Calculated properties

Q: What does PBEsol+DMFT give for L12 Co<sub>3</sub>Ti (Pm-3m)?
A: The largest long-lived d-shell local moment in the paramagnetic state is 0.341 μB, the largest instantaneous d-shell magnetic moment is 1.615 μB and the quasiparticle mass enhancement is 1.631.

Task: estimate the LAK result for trigonal Hf<sub>4</sub>N<sub>6</sub>NbTi (P3m1).
Answer: average DOS within approximately ±0.4 eV of the Fermi level 0.320 states/eV per atom

Task: estimate the r²SCAN result for hexagonal GaNiSc (P-62m) (-1.5% uniaxial strain along [1-100]).
Answer: strain averaged over the two transverse directions 0.533 %

Task: estimate the HSE result for tetragonal P<sub>2</sub>Pt<sub>2</sub>Y (P4/nmm).
Answer: average DOS within approximately ±0.2 eV of the Fermi level 0.179 states/eV per atom

Q: What does GGA-PBEsol give for RhCu6Pt (P-6m2)?
A: The calculated band gap is 0.00 eV.

Q: What does PET-OMat-S (machine-learned potential) give for monoclinic CoGe<sub>2</sub>Ni<sub>7</sub>Si<sub>2</sub> (Pm) (-2% biaxial strain in the (010) plane)?
A: The strain energy per atom is 6.797 meV atom⁻¹ and the half-trace of the in-plane stress tensor (compression negative) is -4.930 GPa.

Task: estimate the r²SCAN result for tetragonal GaIr<sub>2</sub>Mn (P4/mmm) (spins up-up-down).
Answer: magnetic moment 0.35 μB/atom

Q: What does r²SCAN+D3(BJ) give for HfZrSTeSe2 (Pm) (-2.25% biaxial strain in the (100) plane)?
A: The longest Te–neighbour distance in the first coordination sphere is 2.889 Å and the out-of-plane strain normal to (100) is 1.151 %.